{"formula": "PbFe4O7", "sg": "C2/c", "xc": "hybrid DFT (HSE06)", "largest atomic magnetic moment [μ_B]": 3.73, "μ_0M_s [T]": 0.00, "magnetic energy difference ΔE = E_other − EFM (lowest-energy other order) [meV per magnetic atom]": -278}
{"formula": "CuSO4·H2O", "sg": "P-1", "xc": "r2SCAN+U", "largest atomic magnetic moment [μ_B]": 0.77, "μ_0M_s [T]": 0.00, "magnetic energy difference ΔE = E_other − EFM (lowest-energy other order) [meV per magnetic atom]": -1}
{"formula": "FeTi5O12", "sg": "F222", "xc": "r2SCAN+U", "largest atomic magnetic moment [μ_B]": 3.40, "μ_0M_s [T]": 0.00, "magnetic energy difference ΔE = E_other − EFM (lowest-energy other order) [meV per magnetic atom]": -2}
{"formula": "NiPo", "sg": "P4/nmm", "xc": "r2SCAN+rVV10", "largest atomic magnetic moment [μ_B]": 0.43, "μ_0M_s [T]": 0.00, "magnitude of the spin polarization at the Fermi level [%]": 0.00, "magnetic energy difference ΔE = E_other − EFM (lowest-energy other order) [meV per magnetic atom]": -8}
{"formula": "Co5Ni3", "sg": "Im-3m", "xc": "DFT (r2SCAN)", "largest atomic magnetic moment [μ_B]": 2.08, "μ_0M_s [T]": 1.58, "magnitude of the spin polarization at the Fermi level [%]": 72, "magnetic energy difference ΔE = E_other − EFM (lowest-energy other order) [meV per magnetic atom]": 104}
{"formula": "Li12Ba6Fe6InAl5As16P2", "sg": "Pmm2", "xc": "DFT (r2SCAN)", "largest atomic magnetic moment [μ_B]": 2.84, "μ_0M_s [T]": 0.00, "magnitude of the spin polarization at the Fermi level [%]": 0.00, "magnetic energy difference ΔE = E_other − EFM (lowest-energy other order) [meV per magnetic atom]": -351}
{"formula": "Zr4MnRuO", "sg": "F-43m", "xc": "DFT (r2SCAN)", "largest atomic magnetic moment [μ_B]": 3.28, "μ_0M_s [T]": 0.00, "magnitude of the spin polarization at the Fermi level [%]": 0.00, "magnetic energy difference ΔE = E_other − EFM (lowest-energy other order) [meV per magnetic atom]": -65}
{"formula": "Ca2YP", "sg": "P4/nmm", "xc": "r2SCAN+rVV10", "largest atomic magnetic moment [μ_B]": 0.05, "μ_0M_s [T]": 0.04, "magnitude of the spin polarization at the Fermi level [%]": 15}
{"formula": "V3Si", "sg": "Fm-3m", "xc": "DFT (r2SCAN)", "largest atomic magnetic moment [μ_B]": 1.27, "μ_0M_s [T]": 0.00, "magnitude of the spin polarization at the Fermi level [%]": 0.00}
{"formula": "Tb2FeNiC2", "sg": "P42/mcm", "xc": "DFT (r2SCAN)", "remark": "4f moments left out", "largest atomic magnetic moment [μ_B]": 1.82, "μ_0M_s [T]": 0.00, "magnetic energy difference ΔE = E_other − EFM (lowest-energy other order) [meV per magnetic atom]": -89.5}
{"formula": "Ca3MoO5", "sg": "Cc", "xc": "DFT (r2SCAN)", "remark": "the magnetic order is undecided", "largest atomic magnetic moment [μ_B]": 1.08, "μ_0M_s [T]": 0.20, "magnetic energy difference ΔE = E_other − EFM (lowest-energy other order) [meV per magnetic atom]": 0.0}
{"formula": "SrYMnFeO6", "sg": "R3", "xc": "r2SCAN+U", "largest atomic magnetic moment [μ_B]": 3.91, "μ_0M_s [T]": 0.83, "magnetic energy difference ΔE = E_other − EFM (lowest-energy other order) [meV per magnetic atom]": 3}
{"formula": "NiAs-type CoSe", "xc": "r2SCAN+rVV10", "remark": "the magnetic order is undecided", "largest atomic magnetic moment [μ_B]": 1.50, "μ_0M_s [T]": 0.52, "magnitude of the spin polarization at the Fermi level [%]": 9, "magnetic energy difference ΔE = E_other − EFM (lowest-energy other order) [meV per magnetic atom]": 8.7}
{"formula": "GdO", "sg": "P4/mmm", "xc": "DFT (r2SCAN)", "remark": "the magnetic order is undecided", "largest atomic magnetic moment [μ_B]": 8.03, "μ_0M_s [T]": 1.11, "magnitude of the spin polarization at the Fermi level [%]": 19, "magnetic energy difference ΔE = E_other − EFM (lowest-energy other order) [meV per magnetic atom]": -2.8}
{"formula": "Fe2Ga4Al", "sg": "P4/mbm", "xc": "DFT (r2SCAN)", "largest atomic magnetic moment [μ_B]": 2.47, "μ_0M_s [T]": 0.00, "magnitude of the spin polarization at the Fermi level [%]": 0.00, "magnetic energy difference ΔE = E_other − EFM (lowest-energy other order) [meV per magnetic atom]": -34}
{"formula": "FeCoAs2", "sg": "Cm", "xc": "DFT (r2SCAN)", "largest atomic magnetic moment [μ_B]": 2.63, "μ_0M_s [T]": 0.00, "magnitude of the spin polarization at the Fermi level [%]": 0.00, "magnetic energy difference ΔE = E_other − EFM (lowest-energy other order) [meV per magnetic atom]": -7}
{"formula": "MnIrB", "sg": "Amm2", "xc": "DFT (r2SCAN)", "largest atomic magnetic moment [μ_B]": 3.61, "magnitude of the spin polarization at the Fermi level [%]": 4, "magnetic energy difference ΔE = E_other − EFM (lowest-energy other order) [meV per magnetic atom]": -136}
{"formula": "Rh3V2O10", "sg": "P42/mnm", "xc": "DFT (r2SCAN)", "remark": "the magnetic order is undecided", "largest atomic magnetic moment [μ_B]": 0.27, "μ_0M_s [T]": 0.08, "magnitude of the spin polarization at the Fermi level [%]": 41, "magnetic energy difference ΔE = E_other − EFM (lowest-energy other order) [meV per magnetic atom]": -2}
{"formula": "HfMn4P2", "sg": "P4_2/mnm", "xc": "DFT (r2SCAN)", "largest atomic magnetic moment [μ_B]": 2.28, "μ_0M_s [T]": 0.00, "magnitude of the spin polarization at the Fermi level [%]": 0.00, "magnetic energy difference ΔE = E_other − EFM (lowest-energy other order) [meV per magnetic atom]": -97}
{"formula": "Cu4PdO5", "sg": "Cccm", "xc": "hybrid DFT (HSE06)", "largest atomic magnetic moment [μ_B]": 0.71, "μ_0M_s [T]": 0.00, "magnetic energy difference ΔE = E_other − EFM (lowest-energy other order) [meV per magnetic atom]": -17}
{"formula": "Cu3Co3O8", "sg": "C2/m", "xc": "r2SCAN+U", "largest atomic magnetic moment [μ_B]": 0.94, "μ_0M_s [T]": 0.00}
{"formula": "NaAgNi3O8", "sg": "R-3m", "xc": "r2SCAN+U", "largest atomic magnetic moment [μ_B]": 0.72, "μ_0M_s [T]": 0.00, "magnetic energy difference ΔE = E_other − EFM (lowest-energy other order) [meV per magnetic atom]": -83}
{"formula": "MnZrO3", "sg": "R3c", "xc": "r2SCANh", "largest atomic magnetic moment [μ_B]": 4.15, "μ_0M_s [T]": 0.00, "magnetic energy difference ΔE = E_other − EFM (lowest-energy other order) [meV per magnetic atom]": -34}
{"formula": "Fe2TiO4", "sg": "C2/m", "xc": "r2SCAN+U", "largest atomic magnetic moment [μ_B]": 3.48, "μ_0M_s [T]": 1.20, "magnetic energy difference ΔE = E_other − EFM (lowest-energy other order) [meV per magnetic atom]": 1, "experiment": "Fe2TiO4 (phase not stated): ordered moment = 4.2 μB (for Fe, 4.2 K); Fe2TiO4 (spinel, Fd-3m): saturation moment per atom = 0.0514 μB"}
{"formula": "Co3Pd", "sg": "P6_3/mmc", "xc": "DFT (r2SCAN)", "largest atomic magnetic moment [μ_B]": 2.05, "μ_0M_s [T]": 1.46, "magnitude of the spin polarization at the Fermi level [%]": 38, "magnetic energy difference ΔE = E_other − EFM (lowest-energy other order) [meV per magnetic atom]": 95}
{"formula": "AgNi2N4F5", "sg": "I4/mmm", "xc": "r2SCAN+rVV10", "largest atomic magnetic moment [μ_B]": 1.66, "μ_0M_s [T]": 0.00, "magnetic energy difference ΔE = E_other − EFM (lowest-energy other order) [meV per magnetic atom]": -138}
{"formula": "RhVOF4", "sg": "P-1", "xc": "r2SCAN+U", "remark": "the magnetic order is undecided", "largest atomic magnetic moment [μ_B]": 1.54, "μ_0M_s [T]": 0.28, "magnetic energy difference ΔE = E_other − EFM (lowest-energy other order) [meV per magnetic atom]": 0.0}
{"formula": "NaYV2O6", "sg": "Pmc2_1", "xc": "DFT (r2SCAN)", "remark": "the magnetic order is undecided", "largest atomic magnetic moment [μ_B]": 0.78, "μ_0M_s [T]": 0.00, "magnitude of the spin polarization at the Fermi level [%]": 0.00, "magnetic energy difference ΔE = E_other − EFM (lowest-energy other order) [meV per magnetic atom]": -1}
{"formula": "BiRuO5", "sg": "C2/c", "xc": "r2SCAN+rVV10", "remark": "the magnetic order is undecided", "largest atomic magnetic moment [μ_B]": 0.10, "μ_0M_s [T]": 0.02, "magnitude of the spin polarization at the Fermi level [%]": 21, "magnetic energy difference ΔE = E_other − EFM (lowest-energy other order) [meV per magnetic atom]": 1}
{"formula": "Fe3Co4In", "sg": "Im-3m", "xc": "DFT (PBEsol)", "largest atomic magnetic moment [μ_B]": 2.83, "μ_0M_s [T]": 1.74, "magnitude of the spin polarization at the Fermi level [%]": 28, "magnetic energy difference ΔE = E_other − EFM (lowest-energy other order) [meV per magnetic atom]": 99}
{"formula": "swedenborgite BaCaCo4O7", "xc": "r2SCAN+U", "largest atomic magnetic moment [μ_B]": 2.77, "μ_0M_s [T]": 0.13, "magnetic energy difference ΔE = E_other − EFM (lowest-energy other order) [meV per magnetic atom]": -85}
{"formula": "Mn3SiO8", "sg": "C2/m", "xc": "DFT (r2SCAN)", "largest atomic magnetic moment [μ_B]": 2.42, "μ_0M_s [T]": 0.00, "magnetic energy difference ΔE = E_other − EFM (lowest-energy other order) [meV per magnetic atom]": -42}